[r²SCAN+rVV10] Ga1 Sc1 Te3 [Cmc21, No. 36]: enthalpy of formation = -0.91 eV/atom
[PET-OMat-S (machine-learned potential)] Hf2Cr3Mn [R-3m], +2.4% uniaxial strain along [11-20]: lowest optical-branch frequency at the BZ center (negative for an imaginary mode) = 153.5 cm^-1